Calculated properties

β-Si3N4(0001) surface with 6.0 NH2 and 6.0 NH groups per nm², surface N atom (bonded to 2 H and Si, and to Zr of the adsorbate; 0.2 Å above the adsorbate-free surface's top heavy atom) beside the adsorbed product of the step N-H* + Zr(NMe2)4 → N-Zr(NMe2)3* + HNMe2, surface concentration Γ = 0.67 nm⁻²
functional: r2SCAN+rVV10
remark: the product may have lower forms
shortest N–H bond: 1.01 Å
d_max(N–H): 1.02 Å
bond distance R(N–Si): 1.76 Å
substrate–adsorbate bond distance d(N–Zr): 2.65 Å